DFT results

Crystal	System	Theory	Remark	log10 of an upper limit on the reaction probability per collision at 100 °C in the high-pressure limit	log10 of an upper limit on the reaction probability per collision at 200 °C in the high-pressure limit	log10 of an upper limit on the reaction probability per collision at 300 °C in the high-pressure limit	log10 of an upper limit on the reaction probability per collision at 400 °C in the high-pressure limit
gas-phase protolysis Ni(tmeda)Cl2 + HN(CH3)2 → Ni(N(CH3)2)(tmeda)Cl + HCl	tmeda: tetramethylethylenediamine	collision-limit rate theory on ωB97M-V//ωB97X-D3(BJ)	this method missed its lab check on rates; no saddle was found, and the real rate may be far lower	-22.1	-17.7	-14.8	-12.8
vapor-phase ligand metathesis of Ti(CH₃)₃I with Al(CH₃)₃ giving Ti(CH₃)₄ and Al(CH₃)₂I	-	collision-limit rate theory on ωB97M-V//ωB97X-D3(BJ)	not checked against measurements; no saddle was found, and the real rate may be far lower	-3.6	-2.8	-2.3	-2.0
the gas-phase ligand exchange Ti(CH3)2F2 + Al(CH3)3 → Ti(CH3)3F + Al(CH3)2F	-	collision-limit rate theory on ωB97M-V//ωB97X-D3(BJ)	not checked against measurements; no saddle was found, and the real rate may be far lower	-2.0	-1.4	-1.1	-0.8